Calculated properties

(010) YO2 surface (C2/m), t_film = 9.3 Å by LDA -> calculated direct band gap 2.610 eV